First-principles data

Task: estimate the r²SCAN on HSE06 geometries result for a N interstitial defect in β-Ga₂O₃ (C2/m, No. 12) (+1 charge state, spin-1, near-Cs symmetry) (remark: such values missed their lab check; not corrected for spin contamination; values under 150 MHz may be the supercell's).
Answer: D_SS 31009 MHz and magnitude of the zero-field splitting parameter E (spin-spin contribution only) 95 MHz